Simulation summary

## amorphous InGaZnO4 of low density (4.75 g/cm³), In atom (bonded to 5 O; 3.12 Å from the defect) at an O vacancy holding two H (charge +2; as one H on metal and a hydroxyl; the missing O was bonded to 1 In and 3 Zn; nearest metals Zn at 1.9 Å, In at 1.9 Å, Zn at 2.0 Å, Zn at 3.1 Å and Zn at 3.2 Å)
HSE06 on r2SCAN geometries results
remark: such values missed their lab check, which had only other elements; a learned potential made the glass
quadrupole coupling C_Q of ¹¹⁵In: 141 MHz